Computed values

The (0001) surface of bismuth sulfide (space group R-3c, rhombohedral) (d_slab = 12.4 Å) was studied in r2SCAN+D4, where its ionization potential equals 4.89 eV.
Within HISS, a 2D form of NiMn2O8 (space group P-3, trigonal) (3-layer slab) is found to have a calculated band gap of 2.32 eV.
Within PBEsol, neutral Ir on the Si site (Ir_Si) in NiIr3Si2 (space group P-4m2, tetragonal) (supercell size: 24 atoms, reference: pure elements) is found to have a formation energy of 3.68 eV.
Within PET-OMat-S (machine-learned potential), neutral Sn on the Au site (Sn_Au) (4-fold site) in SnAlAu2Ba (space group P4/nmm, tetragonal) (supercell size: 30 atoms, reference: pure elements) is found to have a formation energy of 0.53 eV.
WMoSi2Ge2 (space group Cmmm, orthorhombic) was studied in LAK (remark: doubtful: it includes the strain energy of another functional's geometry), where its energy of mixing from MoSiGe and WSiGe in the Cmmm structure equals 0.064 meV/atom.
Within HSE06, the (010) surface of Zr2Ta2MoC5 (space group Imm2) (6.8 Å film) is found to have a work function of 3.38 eV.
Within r2SCAN+SOC, GaZr2C (space group R3m, rhombohedral) (remark: doubtful: it includes the strain energy of another functional's geometry) is found to have a formation energy of -0.83 eV/atom.
Within r2SCAN+SOC, a neutral Ir vacancy (V_Ir) in InAgIrMg (space group F-43m, cubic) (supercell size: 32 atoms, reference: pure elements) (remark: doubtful) is found to have a formation energy of 0.13 eV.
Within PET-OMAD-S (machine-learned potential), Ti2MoP2 (space group P4/mbm) is found to have a bulk modulus of 175 GPa.
Within WC, Ni2RhSi3 (space group P4/mmm, tetragonal) is found to have a calculated band gap of 0.00 eV.
Within r²SCAN, a neutral Ca-on-Zn antisite (5-fold site) in Ca2Au4Zn3Sn (space group P-4m2) (30-atom cell, from the pure elements) is found to have a formation energy of 0.59 eV.
Within r2SCAN+SOC, a neutral Nb vacancy (V_Nb) in WNb (space group P4/nmm, tetragonal) (cell size N_atoms = 32) is found to have a density of states within about 0.4 eV of the Fermi level of 0.711 states/eV per atom.
The (010) surface of NiCo4 (space group Immm, orthorhombic) (d_slab = 3.5 Å) was studied in EAM (force field), where its surface energy equals 3.54 J/m2.
Within r2SCAN+D3(BJ), a neutral Rb vacancy (V_Rb) in LiRbCl2 (space group Cmcm, orthorhombic) (cell size N_atoms = 48) is found to have a calculated widest gap near the Fermi level of 6.023 eV and a calculated gap between filled and empty levels of 0.000 eV.
ZnCd5S6 (space group R3, rhombohedral) was studied in r²SCAN, where its lattice constant a equals 7.108 Å and its lattice constant c equals 20.04 Å.
TiSe5 (space group Cmcm, orthorhombic) was studied in WC (remark: doubtful: it includes the strain energy of another functional's geometry), where its formation energy equals -0.60 eV/atom.